[DFT-r2SCAN] Y4ScAlN6 [C2/m] (remark: doubtful: the cell and its end members may not have kept one structure): enthalpy of mixing ΔH_mix from the Immm end members Y2ScN3 and Y2AlN3 = 17.18 meV per atom